Calculated properties

Compound, System, Method, Remark, Result
gas-phase reaction AlMe2(iBu) → AlHMe2 + Me2C=CH2, -, CCSD(T)//PBE0-D3(BJ), the same calculation in ωB97M-V missed its lab check, "enthalpy of activation, ΔH‡, at T = 298 K for one step 108.9 kJ mol⁻¹"
gas-phase reaction Ni(dmap)2 + NH3 → Ni(NH2)(dmap) + Hdmap, dmap: 1-dimethylamino-2-propoxo, CCSD(T)//ωB97M-V, not checked against measurements; the saddle lies below the separated products; a ground state's spin is unsure; the products need a change of spin; the barrier from the reactants' complex may be much higher, one-step barrier height in enthalpy at 298 K with respect to the free reactants 95.9 kJ mol⁻¹
the gas-phase silylation Hf(N(CH3)2)4 + SiH4 → Hf(N(CH3)2)3(SiH3) + HN(CH3)2, -, PW6B95-D3(BJ)//ωB97X-D3(BJ), not checked against measurements, activation enthalpy at 298 K relative to the separated reactants on the singlet surface 101.1 kJ mol⁻¹
gas-phase reaction CH3C(O)OH + cyclo[OSiH2OSiH2OSiH2] → CH3C(O)OSiH2OSiH2OSiH2OH, second reactant: a molecular model of a siloxane ring of three Si; surface modeled: silica, PW6B95-D3(BJ)//ωB97X-D3(BJ), not checked against measurements, activation enthalpy at 298 K relative to the separated reactants on the singlet surface 51.8 kJ mol⁻¹
the gas-phase addition WO2Cl2 + H2 → WH(O)(OH)Cl2, -, CCSD(T)//ωB97X-D3(BJ), "not checked against measurements; its basis overbinds saddles with such heavy atoms, so the barrier is probably too low", activation enthalpy at 298 K relative to the separated reactants on the singlet surface 156.7 kJ mol⁻¹
gas-phase reaction TaCl₅ + CH₃OH → Ta(CH₃O)Cl₄ + HCl, -, PW6B95-D3(BJ)//ωB97X-D3(BJ), the same calculation in ωB97M-V missed its lab check on activation energies, activation enthalpy at 298 K relative to the separated reactants on the singlet surface -7.9 kJ mol⁻¹
gas-phase ligand exchange between SiBr₄ and SiH₃N(CH₃)₂ to form SiBr₃N(CH₃)₂ and SiH₃Br, -, PBE0-D3(BJ)//ωB97X-D3(BJ), "not checked against measurements; part of the path wasn't followed, so the barrier may be higher", activation enthalpy at 298 K relative to the separated reactants on the singlet surface 65.0 kJ mol⁻¹
the gas-phase ligand exchange Rh(CH2CHCH2)3 + SiH2I2 → Rh(CH2CHCH2)2I + SiH2ICH2CHCH2, -, ωB97M-V//ωB97X-D3(BJ), not checked against measurements, activation enthalpy at 298 K relative to the separated reactants on the singlet surface 19.0 kJ mol⁻¹
the gas-phase reaction Sn(hmds)2 + NH3 → Sn(NH2)(hmds) + SiMe3(NHSiMe3), hmds: bis(trimethylsilyl)amido, r2SCAN-D4//PBE0-D3(BJ), not checked against measurements; the saddle lies below the separated products; the barrier from the reactants' complex may be much higher, one-step barrier height in enthalpy at 298 K with respect to the free reactants -6.6 kJ mol⁻¹
the gas-phase silylation Si(CH3)3(N(CH3)2) + Si2H6 → CH3N(CH3)Si(CH3)2SiH3 + SiH3CH3, -, PW6B95-D3(BJ)//ωB97X-D3(BJ), not checked against measurements, activation enthalpy at 298 K relative to the separated reactants on the singlet surface 312.4 kJ mol⁻¹
homogeneous gas-phase ligand metathesis HfI₄ + SiH₃N(CH₃)₂ → Hf(N(CH₃)₂)I3 + SiH₃I, -, r2SCAN-D4//ωB97X-D3(BJ), not checked against measurements, activation enthalpy at 298 K relative to the separated reactants on the singlet surface 42.2 kJ mol⁻¹
gas-phase abstraction Ru(EtCp)(dmpd) + H → Ru(cyclo[C(CH2CH2)CHCHCHCH])(dmpd) + H2, "dmpd: 2,4-dimethylpentadienyl", PBE0-D3(BJ)//ωB97X-D3(BJ), the same calculation in ωB97M-V missed its lab check on activation energies; the saddle lies below the separated products, ΔH‡(298 K) relative to separated reactants on the doublet surface 24.7 kJ mol⁻¹
gas-phase silylation Pt(CH3)3Cp + Si2H6 → Pt(SiH3)(CH3)2Cp + SiH3CH3, -, r2SCAN-D4//ωB97X-D3(BJ), "not checked against measurements; part of the path wasn't followed, so the barrier may be higher", activation enthalpy at 298 K relative to the separated reactants on the singlet surface 118.3 kJ mol⁻¹
gas-phase reaction InMe2(nBu) → InHMe2 + C4H8, C4H8: 1-butene, ωB97M-V//PBE0-D3(BJ), not checked against measurements, "enthalpy of activation, ΔH‡, at T = 298 K for one step 141.7 kJ mol⁻¹; Δ‡G (one step, 298 K, 1 bar) 148 kJ mol⁻¹; Δ‡G (one step, 500 K, 1 bar) 151 kJ mol⁻¹; Δ‡G (one step, 700 K, 1 bar) 154 kJ mol⁻¹"
gas-phase reaction WCl₅ + CH₃OH → W(CH₃O)Cl₄ + HCl, -, CCSD(T)//ωB97X-D3(BJ), "the same calculation in ωB97M-V missed its lab check on activation energies; strong spin-orbit coupling is left out; its basis overbinds saddles with such heavy atoms, so the barrier is probably too low", ΔH‡(298 K) relative to separated reactants on the doublet surface -15.5 kJ mol⁻¹
gas-phase silyl group transfer between Rh(CH₂CHCH₂)₃ and SiH₄ producing Rh(CH₂CHCH₂)₂(SiH₃) and CH₃CHCH₂, -, r2SCAN-D4//ωB97X-D3(BJ), "not checked against measurements; part of the path wasn't followed, so the barrier may be higher", activation enthalpy at 298 K relative to the separated reactants on the singlet surface 50.8 kJ mol⁻¹
gas-phase reaction Pd(acac)2 + HF → PdF(acac) + Hacac, acac: acetylacetonato, ωB97M-V//PBE0-D3(BJ), not checked against measurements; the saddle lies below the separated products; the barrier from the reactants' complex may be much higher, one-step barrier height in enthalpy at 298 K with respect to the free reactants 61.8 kJ mol⁻¹; one-step Gibbs free energy barrier at 298 K and 1 bar relative to the separated reactants 99 kJ mol⁻¹; one-step Gibbs free energy barrier at 500 K and 1 bar relative to the separated reactants 126 kJ mol⁻¹; one-step Gibbs free energy barrier at 700 K and 1 bar relative to the separated reactants 154 kJ mol⁻¹
gas-phase reaction HfCp2Me2 + NH3 → HfCp2Me(NH2) + CH4, -, CCSD(T)//PBE0-D3(BJ), not checked against measurements; the barrier from the reactants' complex may be much higher, one-step barrier height in enthalpy at 298 K with respect to the free reactants 76.9 kJ mol⁻¹
gas-phase reaction CH3CH2OH + cyclo[OSiH2OSiH2] → CH3CH2OSiH2OSiH2OH, second reactant: a molecular model of a siloxane ring of two Si; surface modeled: silica, r2SCAN-D4//ωB97X-D3(BJ), not checked against measurements, activation enthalpy at 298 K relative to the separated reactants on the singlet surface 11.9 kJ mol⁻¹
gas-phase reaction MoO2(Me-amd)2 + NH3 → MoO2(NH2)(Me-amd) + HMe-amd, "Me-amd: N,N'-dimethylacetamidinato", PBE0-D3(BJ), not checked against measurements; the saddle lies below the separated products; the barrier from the reactants' complex may be much higher, "one-step barrier height in enthalpy at 298 K with respect to the free reactants 9.0 kJ mol⁻¹; ΔS‡ (298 K, 1 bar), one step, relative to separated reactants -185 J/(mol K)"
the gas-phase reaction P(OEt)3 + H2O → P(OH)(OEt)2 + EtOH, -, ωB97M(2)//PBE0-D3(BJ), not checked against measurements; the barrier from the reactants' complex may be much higher, one-step barrier height in enthalpy at 298 K with respect to the free reactants 157.2 kJ mol⁻¹
gas-phase reaction HfEt(NMe2)3 → HfH(NMe2)3 + C2H4, -, CCSD(T)//PBE0-D3(BJ), not checked against measurements, "enthalpy of activation, ΔH‡, at T = 298 K for one step 146.4 kJ mol⁻¹"
the gas-phase silylation WF6 + Si2Cl6 → W(SiCl3)F5 + SiCl3F, -, PW6B95-D3(BJ)//ωB97X-D3(BJ), not checked against measurements, activation enthalpy at 298 K relative to the separated reactants on the singlet surface 231.6 kJ mol⁻¹
the gas-phase reaction SiEt4 + H2O → SiEt3(OH) + C2H6, -, ωB97M-V//PBE0-D3(BJ), not checked against measurements; the barrier from the reactants' complex may be much higher, one-step barrier height in enthalpy at 298 K with respect to the free reactants 203.1 kJ mol⁻¹; one-step Gibbs free energy barrier at 298 K and 1 bar relative to the separated reactants 248 kJ mol⁻¹; one-step Gibbs free energy barrier at 500 K and 1 bar relative to the separated reactants 278 kJ mol⁻¹; one-step Gibbs free energy barrier at 700 K and 1 bar relative to the separated reactants 307 kJ mol⁻¹